| Compound | System | Theory | Remark | Equilibrium charge state at EF = E_VBM of Si [e] | Most stable charge state for a Fermi level at the Si conduction-band edge [e] |
|---|---|---|---|---|---|
| Si vacancy near the SiO₂/Si(001) interface (model 3) | d = 4.9 Å into Si from interface 1, 4 bonded Si neighbours | HISS | one site in one model; shallow levels aren't counted; a nearby site is lower; a lower state of another sort isn't counted; a broken-symmetry spin state | 1 | -2 |
| interstitial H near the interface of ZrO2/SiO2 on Si(001) | 1.4 Å into the amorphous SiO2 from interface 2, the first interface of SiO2 with ZrO2, bonded to 1 O at charge +1, bonded to 3 Zr at charge -1 | TASK | one site in one model; shallow levels aren't counted; its depth differs with its charge | 1 | -1 |